r2SCAN run on amorphous InGaZnO4 (cooled at 3 K/ps), Ga atom (bonded to 5 O; 2.74 Å from the defect) at interstitial H (charge +1; as a hydroxyl; nearest metals In at 2.3 Å, Zn at 2.4 Å, Zn at 2.4 Å, Ga at 2.7 Å and In at 2.8 Å) (remark: such values missed their lab check; a learned potential made the glass; includes a lasting rearrangement of the glass) finished: quadrupole coupling C_Q of ⁷¹Ga = -7.1 MHz, field-gradient asymmetry η = 0.21
r²SCAN+rVV10 run on initially bare amorphous HfO2, after adsorbing 15.1 HF per nm², 1.20 nm² cell (remark: a rebuilt layer, which a real surface needn't reach; from a provisional projection; one patch of a glass that a learned potential made) finished: mean ICOHP of the intact back bonds to Hf before the modification (lifted surface O bonded to 2 H of the added atoms) = -3.33 eV, mean ICOHP of the intact back bonds to Hf after the modification (lifted surface O bonded to 2 H of the added atoms) = -3.97 eV
HSE06 ΔSCF on r²SCAN+rVV10 geometries run on hydroxylated α-cristobalite SiO2(101) (single silanols, 4.9 OH/nm²), F atom (in FXe; bonded to Xe) of reacted XeF2 (split into FHOXe (with OH from the slab, with no bond to the surface) and F (on Si)), coverage 0.61 per nm² (remark: its lab check passed, but had no case like this; other products may be lower) finished: core-level F 1s binding energy (from the vacuum level of the adsorbate-free surface, calibrated to one measured line) = 689.49 eV
PBEsol ΔSCF on r²SCAN+rVV10 geometries run on amorphous Al2O3 with 7.2 OH per nm², surface Al atom (bonded to 4 O, and to O of the adsorbate; 1.8 Å below the adsorbate-free surface's top heavy atom) beside reacted MeSO3H (split into CH3O3S (on Al) and H (on O)), coverage 0.90 per nm² (remark: its lab check passed, but had no case like this; one small patch, and a learned potential made the glass; the surface is metastable, as it has a lower form; other products may be lower) finished: core-level Al 2p3/2 binding-energy shift (relative to the substrate's own line) = 0.53 eV